Calculated properties

thermal ALD of Cu from [Cu(MeNC(Me)NMe)]2 and NH3 (precursor first) on Cu(111), doses: 10 Pa for 2 s then 100 Pa for 10 s, with 5 s purges, Me-amd: N,N'-dimethylacetamidinate / a mean-field microkinetic model on rev-vdW-DF2 (worse than guessing on published processes) (remark: this model missed its lab check; the precursor already loosens a ligand as it lands; the model has no sink for the precursor's carbon, so any that stays limits growth; unlimited, CVD-like growth from an endless supply of gas) / net areal density of Cu atoms added per cycle at 200 °C 160 atoms/nm² / net areal density of Cu atoms added per cycle at 300 °C 23000 atoms/nm²